Simulation summary

PET-MAD-S 1.6 (machine-learned potential) predicts that a sheet of GeTe (remark: without LO-TO splitting) has an ω_max(Γ) of 196 1/cm. SevenNet-0 (machine-learned potential) gives Hf2NbTiSi4 [Pm] (remark: without LO-TO splitting) an ω_max(Γ) of 382 1/cm. PBEsol gives orthorhombic GaSc3N4 [Pmmm, orthorhombic] (remark: without LO-TO splitting) an ω_max(Γ) of 647 1/cm. r2SCAN gives Na3AgS2 [Ibam] a computed lowest direct bandgap of 3.026 eV.